According to DFT-r2SCAN, an O atom (bonded to 1 In, 1 Ga and 2 Zn; 3.36 Å from the defect) (the higher in shift of 2 such) at an O vacancy (charge 0; the missing O was bonded to 2 In and 1 Zn; nearest metals Zn at 1.7 Å, In at 1.9 Å, In at 2.4 Å, Zn at 2.9 Å and Zn at 3.1 Å) in a-InGaZnO4 obtained at a quenching rate of 270 K ps⁻¹ (remark: not checked against measurements; a learned potential made the glass; with the core hole its sign may differ) has an initial-state O 1s core-level binding energy shift relative to the O average in the defect-free film of 0.21 eV and an initial-state O 1s core-level binding energy shift relative to the same atom in the defect-free structure of -0.37 eV.